We ran DFT-HSE06 on orthorhombic ordered Zr0.5Ti0.5Si in #38 (remark: doubtful: it includes the strain energy of another functional's geometry) and found that its E − E(Pmn21) is 29.66 meV per atom.
We ran PBEsol+D3 on orthorhombic ZnBeSe2 in #26 and found that its E − E(Pmn21) is 1.01 meV per atom.